DFT results

short-circuited Ru/wz-AlN/Ru heterostructure with all layers (0001)-oriented, 8 cation planes thick, hcp Ru strained to fit the film, abrupt single-domain model, with 2/3 N added for each outermost cation at its top interface, polarized toward the top interface, at the interface that the polarization points toward by r2SCAN+rVV10 (remark: not checked against measurements) => areal density of contacts from the film's N to the electrode's Ru 24.0 per nm², shortest length of contacts from the film's N to the electrode's Ru 1.94 Å, mean length of contacts from the film's N to the electrode's Ru 1.99 Å, areal density of contacts from the film's Al to the electrode's Ru 8.0 per nm², shortest length of contacts from the film's Al to the electrode's Ru 2.87 Å, mean length of contacts from the film's Al to the electrode's Ru 3.03 Å